{"formula": "Ag3 La4 Pd1", "sg": "P4/mmm, #123", "case": "Au-on-Ag substitution (AuAg) (14-fold site), 1-in-12 replacement", "xc": "SG4", "density of states within about 0.4 eV of the Fermi energy [states/eV per atom]": 1.018}
{"formula": "Co4 Ga1 Sc5", "sg": "P4/mmm, #123", "case": "(110) surface plane, film thickness 8.8 Å", "xc": "DFT-r2SCAN", "remark": "doubtful: it includes the strain energy of another functional's geometry", "specific surface energy [J/m2]": 1.8}